DFT results

We ran r2SCAN+rVV10 on antipolar orthorhombic (Pbca) ZrO2 with N on 1.56% of the anion sites and Cl on 1.56% of the anion sites (variable-cell relaxation to zero stress, Zr₃₂O₆₂NCl supercell) and found that its mean net Bader charge of Zr is 2.68 e, its mean net Bader charge of O is -1.34 e, its mean net Bader charge of N is -1.65 e and its mean net Bader charge of Cl is -0.70 e.
We ran r2SCAN+rVV10 on polar orthorhombic (Pca21) ZrO₂ (in-plane lattice fixed to the polar phase's (101) plane at 0% biaxial strain, most stable orientation of this phase) and found that its mean net Bader charge of Zr is 2.69 e and its mean net Bader charge of O is -1.35 e.
We ran r2SCAN+rVV10 on ZrO₂ in the monoclinic P21/c phase, anion-doped with S on 1.56% of anion sites (variable-cell relaxation to zero stress, Zr₃₂O₆₃S supercell) and found that its mean net Bader charge of Zr is 2.67 e, its mean net Bader charge of O is -1.34 e and its mean net Bader charge of S is -1.14 e.